According to SOGGA11, the point defect V_Rh^0 in TiRh2Sn intermetallic (space group #139) (supercell size: 32 atoms) (remark: doubtful: the average over energy may be far from the value at the Fermi level itself, and can even change the other way) has an electronic DOS in a window of about ±0.4 eV centered on the Fermi energy of 0.502 states/eV per atom.